First-principles data

a single C adatom on clean NiSi(010) (Pnma setting with b as the shortest axis) was studied in r²SCAN+rVV10 (remark: this method missed its lab check on barriers; a lower route may have been missed; the thin slab distorts; the surface is metastable, as it has a lower form), where its activation energy for adatom hopping in the second easiest direction equals 1.974 eV.
one adsorbed Ni atom on a (110)-oriented Cu substrate compressed by 3% along both in-plane directions was studied in RPBE (remark: not checked against measurements), where its activation energy for adatom hopping in the second easiest direction equals 1.421 eV and its adatom–surface atom exchange barrier, E$_{ex}$ equals 0.171 eV.